Calculated properties

Q: What does DFT-HSE06 give for C on Si's site near the interface of SiO2 on the polar faces of 4H-SiC (1.3 Å into the amorphous SiO2 from interface 2, the C face, (000-1), of 4H-SiC against SiO2, at a site bonded to 4 O) (remark: one site in one model; a metastable level; includes a wider rearrangement of the stack; involves a charge that breaks a bond of the interface's own; this method missed its lab check)?
A: The trap energy E<sub>T</sub> − E<sub>V</sub> for the -1/-2 transition, with E<sub>V</sub> of 4H-SiC is 2.41 eV, the thermodynamic charge-transition level ε(-1/-2) below the conduction-band minimum of 4H-SiC is 0.73 eV, the -1/-2 CTL referenced to the VBM of amorphous SiO<sub>2</sub> is 4.70 eV and the E<sub>C</sub> − E<sub>t</sub> (-1/-2, a-SiO<sub>2</sub>) is 2.77 eV.